First-principles data

Compound	Space group	System	Theory	Result
tetragonal AgMg$_{2}$AlTe$_{4}$	I$\bar{4}$2m, #121	(101) surface plane	r²SCAN	surface energy 0.4 J/m²
cubic Zr$_{2}$SiN$_{4}$	Fd$\bar{3}$m, #227	-	r²SCAN	bulk modulus 240 GPa